DFT results

r²SCAN+rVV10 run on cristobalite-like GeSe2 (I-42d), interstitial Al (remark: this charge state isn't settled) finished: distance from the Al atom to its nearest neighbour, Se (charge +3) = 2.46 Å, distance from the Al atom to its nearest neighbour, Se (charge +2) = 2.40 Å, distance from the Al atom to its nearest neighbour, Se (charge 0) = 2.39 Å, distance from the Al atom to its nearest neighbour, Se (charge -1) = 2.29 Å, distance from the Al atom to its nearest neighbour, Se (charge -2) = 2.32 Å, distance from the Al atom to its nearest neighbour, Se (charge -3) = 2.31 Å